DFT results

We ran r²SCAN on triclinic cesium lead sulfide Cs2PbS3 (space group P-1, No. 2) and found that its density is 4.13 g/cm³ and its cohesive energy is 3.11 eV/atom.
We ran r²SCAN on BaSr9Be4Ti2N12 (space group P4/nmm) and found that its density is 4.34 g/cm³, its energy above competing phases is 23 meV/atom and its cohesive energy is 4.72 eV/atom.
We ran r2SCAN+rVV10 on Mg3WN4 (space group I-42m) and found that its density is 5.06 g/cm³, its energy above competing phases is 39 meV/atom and its cohesive energy is 5.19 eV/atom.
When monoclinic Nb15Cu2Ba10Rb3O50 (space group Pm, No. 6) is calculated with r²SCAN, the density is 5.32 g/cm³, the energy above competing phases is 28 meV/atom and the cohesive energy is 6.32 eV/atom.
When orthorhombic MgF2 (magnesium difluoride) (space group Pnma, No. 62) is calculated with r2SCAN+rVV10, the density is 3.05 g/cm³, the energy above competing phases is 65 meV/atom and the cohesive energy is 5.00 eV/atom. When MgF2 (P42/mnm) is measured, the cohesive energy is 352 kcal/mol, or 5.088 eV per atom. When MgF2 (sellaite, P42/mnm) is measured, the density is 3.15 g/cm³ (specific gravity).
We ran PBEsol on Zr6GeBiN2 (space group Pmmn) and found that its density is 8.14 g/cm³, its energy above competing phases is 1 meV/atom and its states at Fermi level is 0.41 per eV per atom.
We ran r2SCAN+rVV10 on trigonal Sn3Te2Se (space group P-3m1, No. 164) and found that its density is 6.39 g/cm³, its energy above competing phases is 19 meV/atom, its cohesive energy is 3.35 eV/atom and its states at Fermi level is 0.01 per eV per atom.
We ran r2SCAN+rVV10 on trigonal W2As3TeSe3 (space group P312, No. 149) and found that its density is 7.22 g/cm³, its energy above competing phases is 66 meV/atom and its cohesive energy is 4.32 eV/atom.